DFT results

CsBeAsO4 in #33 / DFT (r2SCAN) / number of 2p electrons per oxygen atom in filled states: 5.0 / DOS-weighted average of E − E_VBM over occupied O 2p states: -2.13 eV